First-principles data

ordered CdTe0.2S0.8 in Cm, (100) surface plane / DD-RSH-CAM, as a correction to r²SCAN / DD-RSH-CAM ionization potential of the most stable surface: 6.08 eV / EA (DD-RSH-CAM): 4.38 eV
MgGa2SnN4 in Pc, (010) surface / DD-RSH-CAM, as a correction to r²SCAN+rVV10 / DD-RSH-CAM ionization potential of the most stable surface: 6.18 eV / EA (DD-RSH-CAM): 3.17 eV